First-principles data

compound; symmetry; functional; density of states within about 0.4 eV of the Fermi level [states/eV per atom]
NbIr; P4/mmm; DFT-HSE06; 0.641